Computed values

At the DD-PBE0 on HSE06 geometries level, Mn on Ga's site next to interstitial N in wurtzite GaN (P63mc) (charge +1, spin 2, about Cs symmetry, nucleus: N with 1 N at 1.27 Å, 1 Mn at 1.83 Å and 1 Ga at 1.89 Å, part of the defect, 1.83 Å from the atom with the most spin) (remark: a state with opposed spins is lower; not HSE06's ground state) shows a ¹⁴N isotropic hyperfine coupling constant of 3.65 MHz, a ¹⁴N anisotropic hyperfine constant b (A∥ = a + 2b) of 5.79 MHz, a CQ(¹⁴N) of -1.51 MHz and a Voronoi spin population of the atom of 0.359 electrons.
According to transition-state theory with Eckart tunneling on r²SCAN-D4//ωB97X-D3(BJ), the protonolysis reaction VCl₄ + CH₃CH(CH₃)OH → V(CH₃CH(CH₃)O)Cl₃ + HCl in the gas phase (remark: the same calculation in ωB97M-V missed its lab check on rates) has a log10 k at 100 °C (high-pressure limit, k in cm³ molecule⁻¹ s⁻¹) of -14.5, a log10 k at 200 °C (high-pressure limit, k in cm³ molecule⁻¹ s⁻¹) of -14.6, a log10 k at 300 °C (high-pressure limit, k in cm³ molecule⁻¹ s⁻¹) of -14.6 and a log10 k at 400 °C (high-pressure limit, k in cm³ molecule⁻¹ s⁻¹) of -14.5.
According to LAK on r²SCAN geometries, a Zn atom (bonded to 4 O; 2.81 Å from the defect) at interstitial H (charge -1; as a hydroxyl; nearest metals Zn at 2.5 Å, Zn at 2.5 Å, In at 2.7 Å, Zn at 2.7 Å and Zn at 2.8 Å) in amorphous InGaZnO_x (In/Ga/Zn molar ratio 1/1/4) (remark: such values missed their lab check; a learned potential made the glass; metals trap two of the electrons, and in HSE06 such forms are almost never as stable as charge +1; includes a lasting rearrangement of the glass) has a ⁶⁷Zn quadrupole coupling constant (C_Q) of -25.5 MHz.
At the PBE0-D3(BJ)//ωB97X-D3(BJ) level, the gas-phase insertion NbH3Cp2 + SiF2 → NbH2(SiHF2)Cp2 (remark: the same calculation in ωB97M-V missed its lab check on activation energies) shows an enthalpy of the singlet transition state relative to the separated reactants at 298 K of -23.9 kJ mol⁻¹.